{"formula": "Nb2WMoS8", "sg": "P3m1", "case": "+3% biaxial strain in the (0001) plane", "xc": "PBE+D3(BJ)", "remark": "doubtful", "DOS within ~0.4 eV of E_F [states/eV per atom]": 0.364}
{"formula": "FeCo2", "sg": "P-6m2", "case": "at p = 12 GPa", "xc": "LDA", "calculated electronic band gap [eV]": 0.00}